- PtPdGeSi (Pmn2₁): optB88-vdW DOS near E_F (about ±0.2 eV) 0.253 states/eV per atom
- Mn₂FeSn (Ama2): DFT-LDA DOS near E_F (about ±0.2 eV) 1.066 states/eV per atom, spin polarization near the Fermi level 5.98 %, max. atomic spin moment m_s 2.470 μ_B